First-principles data

At the Boltzmann equation in r2SCAN level, tetragonal NaS2 [I-42d] shows a Wigner coherence term as a fraction of the total lattice thermal conductivity at room temperature (r2SCAN, Boltzmann transport) of 49.00 %, a lattice thermal conductivity anisotropy ratio κ_max/κ_min at room temperature (BTE, r2SCAN) of 1.30, a lattice thermal conductivity along the least conductive direction at room temperature (BTE, r2SCAN) of 0.53 W m-1 K-1, a mean phonon Γ/ω at room temperature (r2SCAN BTE) of 7.00 % and an average lattice thermal conductivity at room temperature (r2SCAN) of 0.63 W m-1 K-1.
According to HSE06, monoclinic HoRbBr4 [C2/c] (remark: 4f levels left out) has a computed VBM–CBM gap of 5.28 eV.
According to Meep, on r2SCAN+U with the gap of HSE06, triclinic Mn3NiNd4O12 [P-1] has an extinction ratio of the wire grid at 365 nm of 4.2 dB and a pass-axis transmittance of the wire grid at 365 nm of 84 %.
According to r2SCANh, monoclinic HgCu2SiSeS3 [Cm] has a static dielectric constant of 12.4.